Calculated properties

Within LAK with a full core hole on r²SCAN geometries, an O atom (neighbours Zn at 2.05 Å (which has 5 O), Ga at 2.09 Å (5 O), In at 2.23 Å (6 O), In at 2.26 Å (6 O)) in amorphous In-Ga-Zn oxide (In:Ga:Zn = 3:2:1) (defect-free, quenched sample 1, 1 eV broadening, energy scale calibrated to ZnO's measured peak) (remark: not checked against measurements; a learned potential made the glass) is found to have an O K-edge absorption cross section at the 1st of 3 peaks of 1.02 Mb, a X-ray absorption cross-section σ at the 2nd of 3 O K-edge peaks of 0.79 Mb and an O K-edge absorption cross section at the 3rd of 3 peaks of 0.38 Mb.

the reaction Co(EtCp)2* → Co(EtCp)* + (EtCp)* on Si-terminated CoSi2(111) precovered with 8.1 H per nm² (1.49 nm² cell) was studied in rev-vdW-DF2 (remark: this method missed its lab check on clean surfaces' barriers; the layer has a lower arrangement that the search missed; the saddle is mainly another motion than the bond's breaking; it binds differently on the clean surface; the clean surface's value is doubtful), where its ΔE_a,app (covered − clean), with gas-phase reference states equals -0.17 eV.

Within r²SCAN+rVV10, the band of the bend of OH bonded to Ga (the lower in wavenumber of 2 such; one mode per cell) at the reacting site before the step O-H* + MoO2Cl2 → O-MoO2Cl* + HCl on amorphous InGaZnO4 surface with 6.9 OH groups per nm² (1.2 nm² cell) (remark: such values missed their lab check in r2SCAN+rVV10; one small patch, and a learned potential made the glass) is found to have a harmonic vibrational wavenumber ν̃ of 826 1/cm.

perovskite BaTiO3 with 2 Na for Ba and 2 Ta for Ti in 8 formula units (one quasi-random cell, stress-free, space group Cm, pseudocubic axes a ≤ b ≤ c) was studied in DFT (PBEsol) (remark: not checked against measurements; the cell is polar, so this may be a frozen ferroelectric's response; includes local shifts around the defects), where its P_ionic from formal oxidation states equals 19.4 μC cm⁻².